Simulation summary

| Compound | Symmetry | Case | Theory | Remark | Result | observed |
|---|---|---|---|---|---|---|
| AlNaSe2 | C2/c | +0.8% biaxial strain in the (001) plane | DFT-HSE06 | - | computed minimum direct band gap 3.589 eV | - |
| Mn2N | P6_3/mmc | at 2 GPa | DFT (LDA) | without LO-TO splitting | highest optical phonon frequency at Γ 639 cm-1 | - |
| orthorhombic GaLaO3 | - | - | r2SCAN+D4 | - | static dielectric constant ε0 26.3 | static permittivity = 25 (orthorhombic, at 1 MHz) |
| Na2LiAu3C6 | R32 | - | MS2 | - | LiAuC2–NaAuC2 mixing energy (P-6m2 endmembers as reference) 2.413 meV per atom | - |